Relaxed structures from a DFT study of these cases:
- (cyclopentadienyl)tris(dimethylamido)hafnium adsorbed on 4H-SiC(0001), with one H on each top Si atom
- the reaction Si-H* + HfCp(NMe2)3 → Si-Hf(C5H5)(NMe2)2* + HNMe2 (HfCp(NMe2)3 = (cyclopentadienyl)tris(dimethylamido)hafnium) on 4H-SiC(0001), with one H on each top Si atom
- the reaction Si-H* + HfCp(NMe2)3 → Si-NMe2* + HfH(C5H5)(NMe2)2 (HfCp(NMe2)3 = (cyclopentadienyl)tris(dimethylamido)hafnium) on 4H-SiC(0001), with one H on each top Si atom

They can include metastable forms and reference structures, such as a clean host or a free molecule. Learned potentials proposed many of the starting structures, and made any amorphous part.

A slab (C57H40HfN2Si48), relaxed in r2SCAN+rVV10 with the first 36 atoms held:
148
Lattice="10.6518 0 0 -5.3259 9.2248 0 0 0 32.5" pbc="T T F"
H 0 0 6
H 5.326 0 6
H 2.663 1.537 6
H 7.989 1.537 6
H 0 3.075 6
H 5.326 3.075 6
H -2.663 4.612 6
H 2.663 4.612 6
H 0 6.15 6
H 5.326 6.15 6
H -2.663 7.687 6
H 2.663 7.687 6
C 0 0 7.098
C 5.326 0 7.098
C 2.663 1.537 7.098
C 7.989 1.537 7.098
C 0 3.075 7.098
C 5.326 3.075 7.098
C -2.663 4.612 7.098
C 2.663 4.612 7.098
C 0 6.15 7.098
C 5.326 6.15 7.098
C -2.663 7.687 7.098
C 2.663 7.687 7.098
Si 3.551 0 7.729
Si 8.877 0 7.729
Si 0.888 1.537 7.729
Si 6.214 1.537 7.729
Si -1.775 3.075 7.729
Si 3.551 3.075 7.729
Si 0.888 4.612 7.729
Si 6.213 4.612 7.729
Si -1.775 6.15 7.729
Si 3.551 6.15 7.729
Si -4.438 7.687 7.729
Si 0.888 7.687 7.729
C 8.876 0 9.615
C 0.886 1.535 9.616
C 6.212 1.54 9.618
C -1.776 3.076 9.615
C 3.551 3.075 9.616
C 0.89 4.612 9.617
C 6.212 4.614 9.618
C -1.776 6.15 9.614
C 3.552 6.15 9.618
C 0.89 7.688 9.616
C 6.212 7.685 9.618
C -1.776 9.223 9.616
Si 5.326 0 10.242
Si 2.663 1.537 10.241
Si 7.989 1.537 10.242
Si 0 3.075 10.242
Si -2.664 4.614 10.245
Si 2.668 4.612 10.249
Si -0.001 6.15 10.241
Si -2.665 7.685 10.246
Si 2.667 7.688 10.247
Si 5.324 9.221 10.248
Si 5.324 3.08 10.25
Si 5.324 6.149 10.255
C 5.326 0 12.124
C 2.663 1.539 12.121
C 7.989 1.536 12.123
C 0 3.075 12.124
C 5.323 3.082 12.137
C 2.67 4.613 12.136
C 7.987 4.614 12.127
C -0.002 6.15 12.121
C 5.324 6.149 12.141
C -2.666 7.684 12.129
C 2.669 7.687 12.132
C 5.323 9.219 12.133
Si 1.774 6.151 12.749
Si 1.775 0.001 12.752
Si 7.102 0 12.756
Si -0.888 1.536 12.756
Si 4.438 1.538 12.756
Si 1.776 3.075 12.756
Si 7.103 3.075 12.754
Si -0.889 4.612 12.755
Si 4.445 4.624 12.804
Si 7.091 6.147 12.78
Si -0.89 7.687 12.754
Si 4.444 7.677 12.794
C 1.775 0.003 14.637
C -0.89 1.541 14.647
C 4.436 1.533 14.646
C 1.773 3.072 14.647
C 7.105 3.074 14.639
C -0.885 4.611 14.648
C 1.77 6.152 14.629
C -0.886 7.688 14.649
C 7.099 0.003 14.651
C 4.445 4.623 14.721
C 7.097 6.146 14.666
C 4.443 7.68 14.698
Si 0.002 6.149 15.249
Si -2.67 7.685 15.239
Si 0.002 0.006 15.26
Si 5.324 0 15.26
Si 2.662 1.535 15.255
Si 7.989 1.541 15.256
Si -0.001 3.074 15.26
Si 5.335 3.064 15.26
Si -2.664 4.613 15.254
Si 2.648 4.619 15.256
Si 2.657 7.683 15.25
Si 5.353 6.163 15.507
H 0.057 0.054 16.745
H 5.409 2.967 16.741
H 7.985 4.573 16.744
H 2.512 4.653 16.736
H 0.022 6.143 16.744
H 2.564 7.647 16.738
H -2.702 7.718 16.721
H 5.323 0.001 16.755
H 2.665 1.534 16.752
H 7.985 1.548 16.752
H -0.002 3.073 16.755
H 3.866 3.814 17.869
H 3.686 8.108 18.191
H -1.15 7.247 18.349
Hf 5.816 6.337 18.541
H 9.515 0.505 18.611
C 4.257 4.313 18.735
H -1.186 4.905 18.676
H -2.543 8.246 18.758
N -2.854 6.155 18.958
C -2.005 7.34 19.031
C 4.172 8.695 18.978
H 6.12 3.185 19.126
H 2.731 5.885 19.119
N 5.508 8.206 19.249
H 8.031 4.078 19.27
C -2.056 5.004 19.339
C 5.444 3.977 19.412
C 3.648 5.393 19.413
H 3.533 8.656 19.875
H -1.605 7.463 20.048
H 0.973 0.74 20.098
H -1.675 5.109 20.366
C -4.557 8.918 20.362
C 5.581 4.856 20.514
C 4.463 5.726 20.52
H -3.623 8.459 20.68
H 6.394 4.866 21.225
H 4.279 6.516 21.233
H 5.411 8.929 21.225

A slab (C57H40HfN2Si48), relaxed in r2SCAN+rVV10 with the first 36 atoms held:
148
Lattice="10.6518 0 0 -5.3259 9.2248 0 0 0 32.5" pbc="T T F"
H 0 0 6
H 5.326 0 6
H 2.663 1.537 6
H 7.989 1.537 6
H 0 3.075 6
H 5.326 3.075 6
H -2.663 4.612 6
H 2.663 4.612 6
H 0 6.15 6
H 5.326 6.15 6
H -2.663 7.687 6
H 2.663 7.687 6
C 0 0 7.098
C 5.326 0 7.098
C 2.663 1.537 7.098
C 7.989 1.537 7.098
C 0 3.075 7.098
C 5.326 3.075 7.098
C -2.663 4.612 7.098
C 2.663 4.612 7.098
C 0 6.15 7.098
C 5.326 6.15 7.098
C -2.663 7.687 7.098
C 2.663 7.687 7.098
Si 3.551 0 7.729
Si 8.876 0 7.729
Si 0.888 1.537 7.729
Si 6.214 1.537 7.729
Si -1.775 3.075 7.729
Si 3.551 3.075 7.729
Si 0.888 4.612 7.729
Si 6.214 4.612 7.729
Si -1.775 6.15 7.729
Si 3.551 6.15 7.729
Si -4.438 7.687 7.729
Si 0.888 7.687 7.729
C 8.877 0 9.616
C 0.887 1.535 9.617
C 6.212 1.539 9.617
C -1.776 3.076 9.615
C 3.55 3.075 9.617
C 0.89 4.613 9.616
C 6.213 4.613 9.618
C 3.552 6.15 9.618
C -1.775 6.15 9.616
C 0.89 7.688 9.617
C 6.213 7.685 9.619
C -1.775 9.223 9.617
Si 5.327 0 10.244
Si 2.663 1.536 10.244
Si 7.988 1.537 10.241
Si 0.001 3.075 10.239
Si 5.324 3.078 10.249
Si -2.664 4.614 10.246
Si 2.667 4.613 10.249
Si 0 6.151 10.241
Si -2.665 7.686 10.248
Si 2.667 7.688 10.248
Si 5.326 9.221 10.249
Si 5.325 6.148 10.253
C 5.327 0 12.128
C 2.664 1.536 12.126
C 7.987 1.536 12.122
C 0.001 3.075 12.118
C 5.323 3.08 12.135
C -2.665 4.615 12.128
C 2.668 4.615 12.135
C 5.325 6.147 12.138
C -0.001 6.152 12.122
C -2.666 7.686 12.132
C 2.669 7.688 12.133
C 5.325 9.218 12.136
Si 9.763 1.538 12.75
Si 1.775 -0.001 12.762
Si 4.44 1.538 12.759
Si 1.775 3.074 12.753
Si 7.101 3.075 12.752
Si -0.886 4.613 12.751
Si 4.444 4.622 12.796
Si 1.775 6.154 12.754
Si 7.09 6.15 12.781
Si -0.889 7.687 12.758
Si 4.445 7.673 12.792
Si 1.778 9.223 12.76
C 9.759 1.544 14.635
C 1.771 3.07 14.641
C 7.102 3.076 14.638
C -0.88 4.612 14.641
C 1.772 6.159 14.639
C 1.775 0 14.659
C 7.103 0.002 14.657
C 4.439 1.533 14.652
C 4.44 4.618 14.705
C 7.095 6.15 14.669
C -0.886 7.688 14.652
C 4.446 7.671 14.691
Si -2.659 4.617 15.24
Si 2.647 4.617 15.247
Si 10.64 0.004 15.252
Si 2.663 1.54 15.257
Si 7.99 1.544 15.253
Si -0.002 3.072 15.251
Si 5.333 3.071 15.261
Si 0.002 6.149 15.254
Si -2.664 7.679 15.259
Si 2.669 7.686 15.268
Si 0.001 9.223 15.264
Si 5.345 6.144 15.502
H 10.611 0.061 16.726
H 7.994 1.558 16.748
H -0.004 3.067 16.748
H -2.644 4.598 16.717
H 2.512 4.641 16.722
H 2.673 1.561 16.753
H 5.397 3.011 16.753
H 0.006 6.142 16.751
H -2.643 7.681 16.754
H 2.631 7.677 16.763
H -0.004 9.222 16.76
H 3.681 3.692 17.956
H -3.415 8.797 18.409
H 0.715 0.848 18.464
Hf 5.636 6.201 18.529
H 9.176 0.444 18.575
H 7.455 3.731 18.609
H -1.571 4.376 18.687
H 2.478 5.956 18.743
C 3.964 4.3 18.796
H -1.19 6.751 18.894
N 5.27 8.16 18.898
C -4.3 9.139 18.946
N -3.075 5.812 19.02
C 8.081 4.45 19.135
C 3.318 5.484 19.232
H 3.175 8.16 19.183
C 4.031 8.827 19.257
H 5.673 3.165 19.633
C -2.062 6.705 19.56
C 5.008 4.011 19.696
H -2.433 7.715 19.701
H 1.305 0.154 19.983
H 8.162 4.145 20.19
H 9.403 0.01 20.278
C 3.983 5.929 20.396
H -1.711 6.343 20.537
C 5.039 5.027 20.674
H 3.749 6.811 20.969
H 5.743 5.107 21.489

A slab (C50H29NSi48), relaxed in r2SCAN+rVV10 with the first 36 atoms held:
128
Lattice="10.6518 0 0 -5.3259 9.2248 0 0 0 32.5" pbc="T T F"
H 0 0 6
H 5.326 0 6
H 2.663 1.537 6
H 7.989 1.537 6
H 0 3.075 6
H 5.326 3.075 6
H -2.663 4.612 6
H 2.663 4.612 6
H 0 6.15 6
H 5.326 6.15 6
H -2.663 7.687 6
H 2.663 7.687 6
C 0 0 7.098
C 5.326 0 7.098
C 2.663 1.537 7.098
C 7.989 1.537 7.098
C 0 3.075 7.098
C 5.326 3.075 7.098
C -2.663 4.612 7.098
C 2.663 4.612 7.098
C 0 6.15 7.098
C 5.326 6.15 7.098
C -2.663 7.687 7.098
C 2.663 7.687 7.098
Si 3.551 0 7.729
Si 8.877 0 7.729
Si 0.888 1.537 7.729
Si 6.214 1.537 7.729
Si -1.775 3.075 7.729
Si 3.551 3.075 7.729
Si 0.888 4.612 7.729
Si 6.213 4.612 7.729
Si -1.775 6.15 7.729
Si 3.551 6.15 7.729
Si -4.438 7.687 7.729
Si 0.888 7.687 7.729
C 8.876 0 9.616
C 0.886 1.534 9.616
C 6.212 1.54 9.615
C -1.777 3.078 9.615
C 3.55 3.075 9.616
C 0.89 4.612 9.615
C 6.213 4.614 9.62
C -1.774 6.15 9.617
C 3.554 6.15 9.62
C 0.89 7.688 9.615
C 6.213 7.686 9.62
C -1.777 9.221 9.615
Si 5.325 0.001 10.239
Si 2.663 1.535 10.24
Si 7.989 1.54 10.239
Si -0.001 3.074 10.239
Si 5.323 3.078 10.248
Si -2.665 4.616 10.249
Si 2.666 4.613 10.248
Si 0.003 6.15 10.241
Si -2.665 7.684 10.25
Si 2.666 7.686 10.248
Si 5.323 9.221 10.249
Si 5.328 6.15 10.258
C 5.324 0.003 12.116
C 2.663 1.534 12.118
C 7.989 1.541 12.117
C -0.001 3.072 12.116
C 5.321 3.081 12.133
C -2.665 4.617 12.137
C 2.668 4.613 12.134
C 0.005 6.15 12.121
C -2.665 7.682 12.137
C 2.667 7.686 12.134
C 5.321 9.219 12.134
C 5.33 6.15 12.151
Si 7.1 0.006 12.743
Si 1.774 3.069 12.744
Si -0.883 4.611 12.75
Si 1.772 0.001 12.758
Si 4.437 1.539 12.757
Si 9.763 1.536 12.757
Si 7.098 3.074 12.756
Si 4.44 4.619 12.792
Si -3.551 6.15 12.799
Si 1.777 6.15 12.765
Si -0.883 7.688 12.751
Si 4.44 7.681 12.793
C 1.771 0.004 14.642
C 7.096 0.014 14.618
C 4.436 1.54 14.65
C 9.762 1.535 14.65
C 1.771 3.062 14.621
C 7.097 3.07 14.64
C -0.874 4.608 14.632
C -0.874 7.691 14.633
C 4.442 4.628 14.7
C -3.536 6.149 14.724
C 1.776 6.15 14.666
C 4.441 7.672 14.702
Si 0.001 0.002 15.283
Si 5.332 0.005 15.252
Si 2.66 1.539 15.257
Si 7.985 1.536 15.255
Si 0.006 3.071 15.252
Si 5.328 3.074 15.281
Si -2.637 4.578 15.26
Si 2.647 4.588 15.257
Si -0.004 6.15 15.258
Si -2.638 7.719 15.263
Si 2.643 7.714 15.255
Si 5.353 6.151 15.396
H 7.973 1.521 16.746
H 2.649 1.551 16.748
H 0.018 3.08 16.743
H -2.543 4.431 16.732
H 2.546 4.471 16.733
H 2.533 7.836 16.729
H -2.547 7.862 16.736
H 0.021 9.22 16.743
H 0.019 0.044 16.773
H 5.348 3.033 16.772
H -0.031 6.149 16.752
N 5.422 6.158 17.128
H 3.317 6.154 17.411
H -3.14 6.142 17.505
C 6.567 6.134 18.025
C 4.238 6.195 17.975
H 4.222 7.117 18.571
H 6.536 5.233 18.652
H 4.238 5.341 18.664
H 6.541 7.01 18.686
